Simulation summary

Formula, Case, Functional, Remark, Harmonic wave number of the lowest-energy mode in the band [cm^-1], ν̃_harm of the band's highest-wavenumber component [cm^-1], Harmonic vibrational frequency for an electric field normal to the surface [cm^-1], Harmonic wavenumber for an electric field parallel to the surface [cm^-1]
amorphous SiO2 slab bearing 4.1 OH per square nanometer of surface, "band of the O-H stretch of weakly hydrogen-bonded OH bonded to Si (3 modes per cell) at the reacting site after the step O-H* + HfCl4 → O-HfCl3* + HCl, 1.5 nm² cell", r2SCAN+rVV10, "such values missed their lab check in r2SCAN+rVV10; one small patch, and a learned potential made the glass; the product may have lower forms", 3721, 3763, 3734, 3739